Calculated properties

GaAl6P7 in R3, neutral Al vacancy (site 2 of 2), 28-atom cell, from the pure elements
functional: PET-OMat-S (machine-learned potential)
E_f: 5.2 eV

FeRhPd in #129
functional: PET-OMat-S (machine-learned potential)
frequency of the lowest Γ-point optical mode (negative values denote imaginary frequencies): 99.77 1/cm